Relaxed structures from a DFT study of these cases:
- the reaction Fe* + F* + Hhfac(g) → Fe(hfac)* + HF(g) at a top Fe atom (originally bonded to 5 F) on FeF3(01-12) at its fivefold site
- the reaction Fe(hfac)* + 2 F* → Fe vacancy + FeF2(hfac)(g) at a top Fe atom (originally bonded to 5 F) on FeF3(01-12) at its fivefold site
- the reaction Fe* + 3 F* → Fe vacancy + FeF3(g) at a top Fe atom (originally bonded to 5 F) on FeF3(01-12) at its fivefold site
- the reaction Fe* + 3 F* + Hhfac(g) → Fe vacancy + FeF2(hfac)(g) + HF(g) at a top Fe atom (originally bonded to 5 F) on FeF3(01-12) at its fivefold site
- the vacancy left by removing a top Fe atom (originally bonded to 5 F) and 3 F on FeF3(01-12) at its fivefold site
- the etch reaction FeF3(s) + Hhfac(g) → FeF2(hfac)(g) + HF(g) of bulk FeF3 (R-3c)
- a top Fe atom (originally bonded to 5 F) carrying 1 hfac (the surface has 1 F fewer) on FeF3(01-12) at its fivefold site

They can include metastable forms and reference structures, such as a clean host or a free molecule. Learned potentials proposed many of the starting structures, and made any amorphous part.

A slab (C5F95Fe30HO2), relaxed in r2SCAN+rVV10 with the first 35 atoms held:
133
Lattice="11.2976 0 0 0.6226 11.7388 0 0 0 30" pbc="T T F"
F 10.87 0.518 6
F 6.476 2.865 6
F 2.081 5.213 6
F 8.985 7.561 6
F 4.59 9.909 6
F 7.945 0.934 7.412
F 1.896 1.211 7.366
F 3.55 3.282 7.412
F 8.799 3.559 7.366
F 10.453 5.63 7.413
F 4.404 5.906 7.366
F 6.058 7.978 7.412
F 11.307 8.254 7.366
F 1.664 10.325 7.412
F 6.913 10.602 7.366
Fe 0.173 0.32 7.643
Fe 7.076 2.668 7.643
Fe 2.681 5.016 7.643
Fe 9.584 7.363 7.643
Fe 5.19 9.711 7.643
Fe 3.586 1.542 8.136
Fe 10.489 3.89 8.136
Fe 6.094 6.238 8.136
Fe 1.7 8.586 8.136
Fe 8.603 10.933 8.136
F 5.468 1.692 8.249
F 1.074 4.04 8.248
F 7.977 6.388 8.249
F 3.582 8.736 8.249
F 10.486 11.083 8.249
F 10.709 2.02 8.266
F 6.314 4.368 8.265
F 1.92 6.716 8.266
F 8.823 9.063 8.266
F 4.428 11.411 8.266
F 0.764 0.181 9.602
F 7.672 2.516 9.598
F 3.255 4.878 9.607
F 10.177 7.216 9.601
F 5.737 9.586 9.64
F 5.556 6.66 9.848
F 3.068 1.955 9.859
F 9.975 4.311 9.86
F 1.186 9.011 9.859
F 8.102 11.358 9.86
F 7.097 4.826 11.037
F 4.593 0.138 11.112
F 9.724 0.383 11.061
F 0.195 2.5 11.081
F 5.327 2.715 11.056
F 0.923 5.077 11.091
F 2.699 7.186 11.086
F 7.834 7.409 11.054
F 9.629 9.533 11.069
F 3.442 9.767 11.141
Fe 0.31 0.597 11.371
Fe 7.209 2.927 11.364
Fe 2.813 5.287 11.385
Fe 9.719 7.637 11.366
Fe 5.336 9.98 11.455
Fe 3.763 1.772 11.706
Fe 10.66 4.127 11.714
Fe 6.27 6.455 11.666
Fe 1.868 8.823 11.705
Fe 8.797 11.164 11.713
F 2.119 0.816 12.018
F 7.299 1.112 12.018
F 9.019 3.165 12.015
F 2.889 3.463 12.004
F 4.64 5.489 11.998
F 9.788 5.815 12.015
F 11.524 7.853 12.013
F 5.414 8.122 12.017
F 7.188 10.171 11.992
F 0.999 10.515 12.013
F 11.055 1.077 13.224
F 6.666 3.416 13.217
F 2.292 5.75 13.25
F 9.171 8.109 13.229
F 4.911 10.412 13.308
F 6.918 6.245 13.433
F 4.375 1.68 13.468
F 11.233 3.99 13.497
F 2.395 8.654 13.488
F 9.427 11.027 13.476
F 4.593 6.471 14.728
F 6.424 8.563 14.655
F 7.144 11.192 14.747
F 8.244 1.606 14.824
F 2.048 1.79 14.79
F 3.849 3.936 14.811
Fe 0.395 0.902 14.945
Fe 7.287 3.229 14.941
F 8.953 4.113 14.859
F 10.71 6.29 14.851
F 11.461 8.795 14.915
F 1.931 10.986 14.864
Fe 2.924 5.57 14.982
Fe 9.786 7.936 14.957
Fe 5.543 10.236 15.121
Fe 6.435 6.743 15.28
Fe 3.902 2.047 15.408
Fe 10.807 4.405 15.446
Fe 2.032 9.103 15.422
Fe 8.938 11.459 15.424
F 3.944 9.248 15.527
F 4.044 0.141 15.611
F 5.836 2.296 15.689
F 11.011 2.479 15.736
F 1.432 4.638 15.671
F 6.604 4.837 15.7
F 8.321 6.98 15.7
F 2.255 7.163 15.745
F 9.103 9.518 15.724
F 10.86 11.689 15.682
O 5.856 7.205 17.023
O 5.98 9.973 17.031
F 7.847 0.122 17.078
F 3.407 2.446 17.059
F 10.334 4.802 17.101
F 1.694 9.444 17.13
F 3.88 5.38 17.212
C 4.926 7.417 17.854
C 5.204 9.835 18.003
C 4.171 6.156 18.306
C 4.608 8.634 18.425
F 3.579 11.491 18.369
F 5.034 0.365 18.519
C 4.805 11.121 18.763
F 3.031 6.425 18.92
F 4.937 5.415 19.098
H 3.856 8.672 19.2
F 4.766 10.896 20.085

A slab (C5F95Fe30HO2), relaxed in r2SCAN+rVV10 with the first 35 atoms held:
133
Lattice="11.2976 0 0 0.6226 11.7388 0 0 0 30" pbc="T T F"
F 10.87 0.518 6
F 6.476 2.865 6
F 2.081 5.213 6
F 8.985 7.561 6
F 4.59 9.909 6
F 7.945 0.934 7.412
F 1.896 1.211 7.366
F 3.55 3.282 7.412
F 8.799 3.559 7.366
F 10.453 5.63 7.413
F 4.404 5.906 7.366
F 6.058 7.978 7.412
F 11.307 8.254 7.366
F 1.664 10.325 7.412
F 6.913 10.602 7.366
Fe 0.173 0.32 7.643
Fe 7.076 2.668 7.643
Fe 2.681 5.016 7.643
Fe 9.584 7.363 7.643
Fe 5.19 9.711 7.643
Fe 3.586 1.542 8.136
Fe 10.489 3.89 8.136
Fe 6.094 6.238 8.136
Fe 1.7 8.586 8.136
Fe 8.603 10.933 8.136
F 5.468 1.692 8.249
F 1.074 4.04 8.248
F 7.977 6.388 8.249
F 3.582 8.736 8.249
F 10.486 11.083 8.249
F 10.709 2.02 8.266
F 6.314 4.368 8.265
F 1.92 6.716 8.266
F 8.823 9.063 8.266
F 4.428 11.411 8.266
F 0.769 0.18 9.603
F 7.664 2.521 9.607
F 3.268 4.875 9.601
F 10.179 7.211 9.597
F 5.732 9.591 9.645
F 8.075 11.371 9.846
F 3.069 1.955 9.86
F 9.975 4.31 9.859
F 5.58 6.643 9.86
F 1.192 9.014 9.859
F 9.723 0.379 11.045
F 9.621 9.53 11.035
F 4.588 0.141 11.138
F 0.199 2.496 11.074
F 5.328 2.716 11.07
F 7.102 4.824 11.072
F 0.925 5.078 11.07
F 2.699 7.194 11.081
F 7.834 7.401 11.065
F 3.434 9.778 11.141
Fe 0.31 0.597 11.369
Fe 7.214 2.929 11.381
Fe 2.814 5.295 11.368
Fe 9.715 7.631 11.361
Fe 5.327 9.976 11.461
Fe 3.758 1.782 11.706
Fe 10.668 4.125 11.712
Fe 6.274 6.452 11.713
Fe 1.867 8.826 11.716
Fe 8.787 11.158 11.666
F 2.114 0.826 12.029
F 7.306 1.101 12.013
F 9.034 3.155 12.01
F 2.882 3.473 12
F 4.628 5.494 12.012
F 9.801 5.813 12.018
F 11.522 7.859 12.008
F 5.406 8.125 12.019
F 7.188 10.166 11.981
F 0.994 10.518 12.016
F 11.049 1.079 13.226
F 6.686 3.399 13.24
F 2.269 5.761 13.227
F 9.164 8.116 13.216
F 4.9 10.382 13.321
F 9.458 10.991 13.428
F 4.346 1.719 13.477
F 11.269 3.979 13.486
F 6.883 6.28 13.478
F 2.413 8.669 13.496
F 7.132 11.198 14.644
F 8.25 1.568 14.713
F 8.986 4.115 14.8
F 10.735 6.289 14.822
F 4.572 6.458 14.811
F 6.4 8.569 14.773
F 11.447 8.807 14.835
F 2.033 1.801 14.86
F 3.836 3.957 14.897
Fe 9.791 7.927 14.938
F 1.904 10.998 14.873
Fe 0.376 0.905 14.951
Fe 7.331 3.225 14.968
Fe 2.899 5.602 14.951
Fe 5.519 10.218 15.14
Fe 8.923 11.434 15.28
Fe 3.901 2.063 15.414
Fe 10.817 4.414 15.431
Fe 6.422 6.735 15.42
Fe 2.008 9.101 15.442
F 4.06 0.154 15.579
F 3.904 9.301 15.622
F 5.856 2.248 15.662
F 10.984 2.478 15.741
F 1.438 4.638 15.676
F 6.612 4.806 15.707
F 8.357 6.976 15.696
F 2.206 7.163 15.735
F 9.103 9.541 15.693
F 10.809 11.705 15.679
O 7.743 0.173 17.03
O 6.131 10.215 17.02
F 3.537 2.364 17.124
F 10.327 4.806 17.082
F 5.93 7.093 17.078
F 1.48 9.45 17.092
F 8.103 2.82 17.166
C 6.998 0.815 17.823
C 5.781 10.954 17.969
F 3.456 11.251 18.141
C 7.568 2.176 18.26
C 5.807 0.388 18.38
F 4.234 9.28 18.609
C 4.471 10.578 18.7
F 6.657 2.978 18.783
H 5.333 1.004 19.13
F 8.565 2.013 19.119
F 4.531 10.92 19.995

A slab (C5F95Fe30HO2), relaxed in r2SCAN+rVV10 with the first 35 atoms held:
133
Lattice="11.2976 0 0 0.6226 11.7388 0 0 0 30" pbc="T T F"
F 10.87 0.518 6
F 6.476 2.865 6
F 2.081 5.213 6
F 8.985 7.561 6
F 4.59 9.909 6
F 7.945 0.934 7.412
F 1.896 1.211 7.366
F 3.55 3.282 7.412
F 8.799 3.559 7.366
F 10.453 5.63 7.413
F 4.404 5.906 7.366
F 6.058 7.978 7.412
F 11.307 8.254 7.366
F 1.664 10.325 7.412
F 6.913 10.602 7.366
Fe 0.173 0.32 7.643
Fe 7.076 2.668 7.643
Fe 2.681 5.016 7.643
Fe 9.584 7.363 7.643
Fe 5.19 9.711 7.643
Fe 3.586 1.542 8.136
Fe 10.489 3.89 8.136
Fe 6.094 6.238 8.136
Fe 1.7 8.586 8.136
Fe 8.603 10.933 8.136
F 5.468 1.692 8.249
F 1.074 4.04 8.248
F 7.977 6.388 8.249
F 3.582 8.736 8.249
F 10.486 11.083 8.249
F 10.709 2.02 8.266
F 6.314 4.368 8.265
F 1.92 6.716 8.266
F 8.823 9.063 8.266
F 4.428 11.411 8.266
F 0.768 0.178 9.6
F 7.671 2.517 9.601
F 3.267 4.875 9.603
F 10.18 7.211 9.595
F 5.733 9.591 9.647
F 3.072 1.954 9.86
F 9.972 4.31 9.859
F 5.578 6.642 9.86
F 1.188 9.015 9.858
F 8.082 11.37 9.851
F 9.722 0.378 11.046
F 9.625 9.532 11.044
F 4.592 0.141 11.131
F 0.196 2.496 11.067
F 5.33 2.712 11.063
F 7.1 4.824 11.072
F 0.925 5.075 11.078
F 2.699 7.191 11.072
F 7.835 7.4 11.066
F 3.437 9.777 11.143
Fe 0.31 0.595 11.366
Fe 7.212 2.927 11.368
Fe 2.814 5.294 11.371
Fe 9.717 7.632 11.357
Fe 5.33 9.981 11.465
Fe 3.76 1.777 11.712
Fe 10.665 4.122 11.709
Fe 6.273 6.456 11.71
Fe 1.869 8.824 11.71
Fe 8.791 11.159 11.68
F 2.114 0.821 12.022
F 7.315 1.108 12.026
F 9.026 3.158 12.012
F 2.888 3.471 12.001
F 4.63 5.498 12.017
F 9.799 5.812 12.015
F 11.523 7.855 12.005
F 5.408 8.127 12.022
F 7.191 10.168 11.985
F 0.994 10.516 12.012
F 11.043 1.081 13.215
F 6.669 3.395 13.229
F 2.28 5.768 13.231
F 9.169 8.117 13.209
F 4.911 10.402 13.324
F 4.361 1.698 13.477
F 11.257 3.967 13.484
F 6.872 6.269 13.481
F 2.416 8.652 13.484
F 9.441 11.014 13.45
F 6.4 8.577 14.747
F 7.134 11.215 14.671
F 2.036 1.795 14.793
F 3.83 3.955 14.846
F 8.967 4.083 14.817
F 10.752 6.267 14.803
F 11.464 8.799 14.842
F 1.922 10.988 14.833
Fe 0.389 0.893 14.933
F 8.22 1.588 14.936
F 4.581 6.445 14.898
Fe 9.817 7.906 14.921
Fe 7.281 3.245 14.958
Fe 2.895 5.592 14.961
Fe 5.513 10.246 15.151
Fe 8.921 11.415 15.329
Fe 3.886 2.064 15.416
Fe 10.812 4.39 15.429
Fe 6.444 6.759 15.414
Fe 2.026 9.102 15.431
F 4.047 0.162 15.625
F 3.92 9.273 15.57
F 10.831 11.681 15.645
F 5.824 2.301 15.696
F 11.004 2.463 15.74
F 1.435 4.628 15.678
F 6.634 4.825 15.745
F 8.382 6.954 15.667
F 2.198 7.16 15.736
F 9.113 9.501 15.695
O 6.16 10.153 16.996
F 3.404 2.431 17.078
F 10.309 4.8 17.07
F 6.073 7.186 17.096
F 1.549 9.496 17.087
O 8.452 11.673 17.135
C 6.387 9.947 18.197
F 4.26 8.882 18.331
C 8.501 11.163 18.3
F 10.826 11.006 18.529
C 7.555 10.347 18.879
F 9.284 1.156 19.062
C 5.287 9.281 19.057
C 9.753 11.568 19.095
F 5.784 8.25 19.745
H 7.679 10.052 19.91
F 4.851 10.195 19.946
F 9.693 11.179 20.37

A slab (C5F95Fe30HO2), relaxed in r2SCAN+rVV10 with the first 35 atoms held:
133
Lattice="11.2976 0 0 0.6226 11.7388 0 0 0 30" pbc="T T F"
F 10.87 0.518 6
F 6.476 2.865 6
F 2.081 5.213 6
F 8.985 7.561 6
F 4.59 9.909 6
F 7.945 0.934 7.412
F 1.896 1.211 7.366
F 3.55 3.282 7.412
F 8.799 3.559 7.366
F 10.453 5.63 7.413
F 4.404 5.906 7.366
F 6.058 7.978 7.412
F 11.307 8.254 7.366
F 1.664 10.325 7.412
F 6.913 10.602 7.366
Fe 0.173 0.32 7.643
Fe 7.076 2.668 7.643
Fe 2.681 5.016 7.643
Fe 9.584 7.363 7.643
Fe 5.19 9.711 7.643
Fe 3.586 1.542 8.136
Fe 10.489 3.89 8.136
Fe 6.094 6.238 8.136
Fe 1.7 8.586 8.136
Fe 8.603 10.933 8.136
F 5.468 1.692 8.249
F 1.074 4.04 8.248
F 7.977 6.388 8.249
F 3.582 8.736 8.249
F 10.486 11.083 8.249
F 10.709 2.02 8.266
F 6.314 4.368 8.265
F 1.92 6.716 8.266
F 8.823 9.063 8.266
F 4.428 11.411 8.266
F 0.768 0.181 9.604
F 7.664 2.521 9.606
F 3.266 4.875 9.601
F 10.177 7.212 9.598
F 5.733 9.592 9.644
F 8.074 11.372 9.846
F 3.069 1.954 9.86
F 9.974 4.309 9.859
F 5.581 6.64 9.86
F 1.191 9.013 9.86
F 9.724 0.379 11.044
F 9.621 9.529 11.038
F 4.589 0.14 11.136
F 0.2 2.495 11.074
F 5.329 2.714 11.071
F 7.103 4.823 11.072
F 0.926 5.076 11.072
F 2.7 7.192 11.08
F 7.835 7.401 11.064
F 3.435 9.775 11.141
Fe 0.31 0.596 11.37
Fe 7.214 2.929 11.381
Fe 2.816 5.293 11.369
Fe 9.716 7.63 11.363
Fe 5.328 9.975 11.46
Fe 3.758 1.78 11.706
Fe 10.668 4.124 11.712
Fe 6.276 6.452 11.714
Fe 1.868 8.824 11.715
Fe 8.787 11.158 11.665
F 2.115 0.822 12.03
F 7.307 1.101 12.014
F 9.033 3.154 12.012
F 2.883 3.471 12.001
F 4.629 5.494 12.012
F 9.799 5.811 12.018
F 11.523 7.856 12.008
F 5.408 8.125 12.018
F 7.189 10.166 11.981
F 0.994 10.516 12.015
F 11.051 1.079 13.226
F 6.684 3.401 13.237
F 2.269 5.759 13.226
F 9.167 8.116 13.216
F 4.9 10.383 13.32
F 9.46 10.996 13.426
F 4.348 1.716 13.477
F 11.261 3.976 13.489
F 6.886 6.279 13.478
F 2.415 8.666 13.495
F 7.135 11.195 14.64
F 8.247 1.571 14.726
F 8.98 4.109 14.815
F 10.733 6.284 14.822
F 4.572 6.457 14.808
F 6.399 8.569 14.775
F 11.451 8.799 14.84
F 2.034 1.803 14.856
F 3.837 3.957 14.897
Fe 9.791 7.922 14.94
F 1.909 10.996 14.866
Fe 0.379 0.903 14.951
Fe 7.322 3.225 14.967
Fe 2.898 5.6 14.952
Fe 5.519 10.222 15.138
Fe 8.925 11.432 15.278
Fe 3.901 2.063 15.413
Fe 10.815 4.409 15.434
Fe 6.42 6.736 15.42
Fe 2.012 9.101 15.44
F 4.054 0.154 15.579
F 3.908 9.297 15.621
F 5.854 2.244 15.665
F 10.987 2.474 15.742
F 1.438 4.635 15.674
F 6.606 4.805 15.707
F 8.355 6.972 15.694
F 2.208 7.162 15.737
F 9.105 9.536 15.688
F 10.814 11.699 15.673
O 7.754 0.152 17.031
O 6.135 10.225 17.018
F 3.532 2.363 17.122
F 10.336 4.805 17.087
F 5.928 7.094 17.077
F 1.49 9.462 17.09
F 8.076 2.833 17.22
C 7.035 0.788 17.853
C 5.794 10.956 17.977
F 3.473 11.279 18.165
C 7.654 2.119 18.316
C 5.838 0.376 18.406
F 4.229 9.289 18.59
C 4.483 10.582 18.706
F 6.809 2.884 18.986
F 8.734 1.896 19.055
H 5.38 0.981 19.174
F 4.553 10.897 20.007

A molecule (C5F8FeHO2, net moment 5 μB), relaxed in r2SCAN+rVV10:
17
C5F8FeHO2
Fe 0.266 2.39 -0.701
F 0.821 3.598 0.453
F -0.107 2.849 -2.359
O -1.19 1.342 0.055
C -1.16 0.114 0.355
C -2.492 -0.402 0.924
F -2.808 0.283 2.025
F -3.462 -0.23 0.023
F -2.435 -1.701 1.238
C -0.085 -0.759 0.222
C 1.138 -0.329 -0.286
C 2.299 -1.328 -0.415
F 2.682 -1.411 -1.691
F 1.959 -2.552 0.003
F 3.337 -0.909 0.313
O 1.437 0.834 -0.678
H -0.2 -1.788 0.52

A molecule (C5F8FeHO2, net moment 5 μB), relaxed in r2SCAN+rVV10:
17
C5F8FeHO2
Fe 1.233 -0.027 -2.179
F 2.97 -0.313 -2.171
F 0.395 0.233 -3.705
O 0.767 1.355 -0.89
C 0.136 1.195 0.194
C -0.042 2.499 0.988
F -0.702 2.304 2.134
F -0.724 3.383 0.255
F 1.154 3.019 1.275
C -0.385 0.007 0.698
C -0.253 -1.192 0.003
C -0.856 -2.479 0.589
F -1.439 -2.267 1.774
F 0.102 -3.394 0.75
F -1.773 -2.967 -0.25
O 0.323 -1.373 -1.107
H -0.905 0.016 1.641
